First-principles data

isolated neutral Xe–Ir atom pair, b = 0 trajectory on the lowest electronic state found, as a function of relative translational energy by scalar-relativistic LDA (remark: not checked against measurements) => distance of closest approach at 300 eV 1.021 angstrom, distance of closest approach at 1000 eV 0.766 angstrom, distance of closest approach at 3000 eV 0.565 angstrom
isolated neutral Y–Lu atom pair, b = 0 trajectory on the lowest electronic state found, as a function of relative translational energy by scalar-relativistic MP2 (remark: not checked against measurements; far from CCSD(T), as second order isn't enough) => distance of closest approach at 3 eV 1.936 angstrom, distance of closest approach at 10 eV 1.703 angstrom
isolated neutral K–Pb atom pair, b = 0 trajectory on the lowest electronic state found, as a function of relative translational energy by scalar-relativistic r²SCAN (remark: not checked against measurements; lacks spin-orbit coupling, which matters here) => distance of closest approach at 1 eV 2.333 angstrom, distance of closest approach at 3 eV 2.141 angstrom, distance of closest approach at 10 eV 1.812 angstrom, distance of closest approach at 30 eV 1.499 angstrom, distance of closest approach at 100 eV 1.166 angstrom
isolated neutral Se–Te atom pair, b = 0 trajectory on the lowest electronic state found, as a function of relative translational energy by scalar-relativistic MP2 (remark: not checked against measurements) => distance of closest approach at 1 eV 1.879 angstrom, distance of closest approach at 3 eV 1.813 angstrom, distance of closest approach at 10 eV 1.663 angstrom, distance of closest approach at 30 eV 1.454 angstrom, distance of closest approach at 100 eV 1.170 angstrom, distance of closest approach at 300 eV 0.918 angstrom
isolated neutral He–Cd atom pair, b = 0 trajectory on the lowest electronic state found, as a function of relative translational energy by scalar-relativistic Hartree-Fock (remark: not checked against measurements) => distance of closest approach at 1000 eV 0.2786 angstrom, distance of closest approach at 3000 eV 0.157 angstrom
isolated neutral Li–Fe atom pair, b = 0 trajectory on the lowest electronic state found, as a function of relative translational energy by scalar-relativistic PBE0 (remark: not checked against measurements) => distance of closest approach at 1000 eV 0.2592 angstrom, distance of closest approach at 3000 eV 0.1491 angstrom
an isolated pair of neutral Ni and Ba atoms, lowest electronic state found, head-on collision, by centre-of-mass energy by scalar-relativistic r²SCAN (remark: not checked against measurements) => distance of closest approach at 1000 eV 0.635 angstrom, distance of closest approach at 3000 eV 0.4555 angstrom
isolated neutral Sb–Pb atom pair, b = 0 trajectory on the lowest electronic state found, as a function of relative translational energy by scalar-relativistic r²SCAN (remark: not checked against measurements) => distance of closest approach at 300 eV 1.044 angstrom, distance of closest approach at 1000 eV 0.782 angstrom, distance of closest approach at 3000 eV 0.574 angstrom
isolated neutral Ar–Pd atom pair, b = 0 trajectory on the lowest electronic state found, as a function of relative translational energy by scalar-relativistic MP2 (remark: not checked against measurements) => distance of closest approach at 1 eV 1.946 angstrom, distance of closest approach at 3 eV 1.773 angstrom, distance of closest approach at 10 eV 1.543 angstrom, distance of closest approach at 30 eV 1.301 angstrom, distance of closest approach at 100 eV 1.027 angstrom, distance of closest approach at 300 eV 0.804 angstrom
an isolated pair of neutral Rh and Cs atoms, lowest electronic state found, head-on collision, by centre-of-mass energy by scalar-relativistic LDA (remark: not checked against measurements) => distance of closest approach at 1 eV 1.831 angstrom, distance of closest approach at 3 eV 1.767 angstrom, distance of closest approach at 10 eV 1.635 angstrom, distance of closest approach at 30 eV 1.451 angstrom, distance of closest approach at 100 eV 1.208 angstrom, distance of closest approach at 300 eV 0.975 angstrom
isolated neutral S–Ru atom pair, b = 0 trajectory on the lowest electronic state found, as a function of relative translational energy by scalar-relativistic PBE0 (remark: not checked against measurements) => distance of closest approach at 1000 eV 0.544 angstrom, distance of closest approach at 3000 eV 0.372 angstrom
isolated neutral Mn–Mo atom pair, b = 0 trajectory on the lowest electronic state found, as a function of relative translational energy by scalar-relativistic ωB97M-V (remark: not checked against measurements) => distance of closest approach at 1000 eV 0.593 angstrom, distance of closest approach at 3000 eV 0.4119 angstrom
isolated neutral Cl–As atom pair, b = 0 trajectory on the lowest electronic state found, as a function of relative translational energy by scalar-relativistic r²SCAN (remark: not checked against measurements) => distance of closest approach at 1 eV 1.659 angstrom, distance of closest approach at 3 eV 1.593 angstrom, distance of closest approach at 10 eV 1.452 angstrom, distance of closest approach at 30 eV 1.258 angstrom, distance of closest approach at 100 eV 0.990 angstrom, distance of closest approach at 300 eV 0.734 angstrom
isolated neutral S–Rb atom pair, b = 0 trajectory on the lowest electronic state found, as a function of relative translational energy by scalar-relativistic LDA (remark: not checked against measurements) => distance of closest approach at 1 eV 1.906 angstrom, distance of closest approach at 3 eV 1.799 angstrom, distance of closest approach at 10 eV 1.583 angstrom, distance of closest approach at 30 eV 1.322 angstrom, distance of closest approach at 100 eV 1.042 angstrom, distance of closest approach at 300 eV 0.771 angstrom
isolated neutral Ca–Kr atom pair, b = 0 trajectory on the lowest electronic state found, as a function of relative translational energy by scalar-relativistic r²SCAN (remark: not checked against measurements) => distance of closest approach at 1000 eV 0.545 angstrom, distance of closest approach at 3000 eV 0.3756 angstrom
isolated neutral B–Sc atom pair, b = 0 trajectory on the lowest electronic state found, as a function of relative translational energy by scalar-relativistic LDA (remark: not checked against measurements) => distance of closest approach at 1 eV 1.378 angstrom, distance of closest approach at 3 eV 1.280 angstrom, distance of closest approach at 10 eV 1.096 angstrom, distance of closest approach at 30 eV 0.911 angstrom, distance of closest approach at 100 eV 0.701 angstrom, distance of closest approach at 300 eV 0.4913 angstrom
isolated neutral Kr–Sr atom pair, b = 0 trajectory on the lowest electronic state found, as a function of relative translational energy by scalar-relativistic Hartree-Fock (remark: not checked against measurements) => distance of closest approach at 1000 eV 0.630 angstrom, distance of closest approach at 3000 eV 0.4472 angstrom
isolated neutral Si–Bi atom pair, b = 0 trajectory on the lowest electronic state found, as a function of relative translational energy by scalar-relativistic PBE0 (remark: not checked against measurements; lacks spin-orbit coupling, which matters here) => distance of closest approach at 1 eV 1.870 angstrom, distance of closest approach at 3 eV 1.786 angstrom, distance of closest approach at 10 eV 1.612 angstrom, distance of closest approach at 30 eV 1.378 angstrom, distance of closest approach at 100 eV 1.086 angstrom
isolated neutral Tc–Lu atom pair, b = 0 trajectory on the lowest electronic state found, as a function of relative translational energy by scalar-relativistic MP2 (remark: not checked against measurements; far from CCSD(T), as second order isn't enough) => distance of closest approach at 10 eV 1.499 angstrom, distance of closest approach at 30 eV 1.344 angstrom
isolated neutral Cl–Rh atom pair, b = 0 trajectory on the lowest electronic state found, as a function of relative translational energy by scalar-relativistic r²SCAN (remark: not checked against measurements) => distance of closest approach at 1000 eV 0.557 angstrom, distance of closest approach at 3000 eV 0.3813 angstrom
isolated neutral Ag–Ba atom pair, b = 0 trajectory on the lowest electronic state found, as a function of relative translational energy by scalar-relativistic ωB97M-V (remark: not checked against measurements) => distance of closest approach at 1000 eV 0.729 angstrom, distance of closest approach at 3000 eV 0.527 angstrom
isolated neutral Ti–Y atom pair, b = 0 trajectory on the lowest electronic state found, as a function of relative translational energy by scalar-relativistic ωB97M-V (remark: not checked against measurements) => distance of closest approach at 1 eV 1.924 angstrom, distance of closest approach at 3 eV 1.767 angstrom, distance of closest approach at 10 eV 1.550 angstrom, distance of closest approach at 30 eV 1.320 angstrom, distance of closest approach at 100 eV 1.049 angstrom, distance of closest approach at 300 eV 0.810 angstrom
isolated neutral Ge–Rh atom pair, b = 0 trajectory on the lowest electronic state found, as a function of relative translational energy by scalar-relativistic PBE0 (remark: not checked against measurements) => distance of closest approach at 1000 eV 0.623 angstrom, distance of closest approach at 3000 eV 0.4512 angstrom
an isolated pair of neutral Ar and K atoms, lowest electronic state found, head-on collision, by centre-of-mass energy by scalar-relativistic r²SCAN (remark: not checked against measurements) => distance of closest approach at 1 eV 2.379 angstrom, distance of closest approach at 3 eV 2.070 angstrom, distance of closest approach at 10 eV 1.717 angstrom, distance of closest approach at 30 eV 1.368 angstrom, distance of closest approach at 100 eV 0.987 angstrom, distance of closest approach at 300 eV 0.724 angstrom
isolated neutral O–Cd atom pair, b = 0 trajectory on the lowest electronic state found, as a function of relative translational energy by scalar-relativistic LDA (remark: not checked against measurements) => distance of closest approach at 1 eV 1.493 angstrom, distance of closest approach at 3 eV 1.425 angstrom, distance of closest approach at 10 eV 1.287 angstrom, distance of closest approach at 30 eV 1.106 angstrom, distance of closest approach at 100 eV 0.871 angstrom, distance of closest approach at 300 eV 0.660 angstrom
an isolated pair of neutral S and Cl atoms, lowest electronic state found, head-on collision, by centre-of-mass energy by scalar-relativistic r²SCAN (remark: not checked against measurements) => distance of closest approach at 1000 eV 0.434 angstrom, distance of closest approach at 3000 eV 0.2704 angstrom
isolated neutral Co–In atom pair, b = 0 trajectory on the lowest electronic state found, as a function of relative translational energy by scalar-relativistic MP2 (remark: not checked against measurements; less sure, as one determinant describes the pair poorly) => distance of closest approach at 30 eV 1.359 angstrom
an isolated pair of neutral Kr and Ru atoms, lowest electronic state found, head-on collision, by centre-of-mass energy by scalar-relativistic Hartree-Fock (remark: not checked against measurements) => distance of closest approach at 1 eV 2.508 angstrom, distance of closest approach at 3 eV 2.139 angstrom, distance of closest approach at 10 eV 1.771 angstrom, distance of closest approach at 30 eV 1.461 angstrom, distance of closest approach at 100 eV 1.154 angstrom, distance of closest approach at 300 eV 0.905 angstrom
an isolated pair of neutral O and Ni atoms, lowest electronic state found, head-on collision, by centre-of-mass energy by scalar-relativistic PBE0 (remark: not checked against measurements) => distance of closest approach at 1000 eV 0.3826 angstrom, distance of closest approach at 3000 eV 0.2392 angstrom
isolated neutral F–Ni atom pair, b = 0 trajectory on the lowest electronic state found, as a function of relative translational energy by scalar-relativistic r²SCAN (remark: not checked against measurements) => distance of closest approach at 1 eV 1.288 angstrom, distance of closest approach at 3 eV 1.243 angstrom, distance of closest approach at 10 eV 1.140 angstrom, distance of closest approach at 30 eV 0.988 angstrom, distance of closest approach at 100 eV 0.771 angstrom, distance of closest approach at 300 eV 0.572 angstrom
an isolated pair of neutral Mn and In atoms, lowest electronic state found, head-on collision, by centre-of-mass energy by scalar-relativistic r²SCAN (remark: not checked against measurements) => distance of closest approach at 1000 eV 0.609 angstrom, distance of closest approach at 3000 eV 0.4318 angstrom
isolated neutral Sb–Hf atom pair, b = 0 trajectory on the lowest electronic state found, as a function of relative translational energy by scalar-relativistic PBE0 (remark: not checked against measurements; lacks spin-orbit coupling, which matters here) => distance of closest approach at 1 eV 2.034 angstrom, distance of closest approach at 3 eV 1.952 angstrom, distance of closest approach at 10 eV 1.780 angstrom, distance of closest approach at 30 eV 1.542 angstrom, distance of closest approach at 100 eV 1.246 angstrom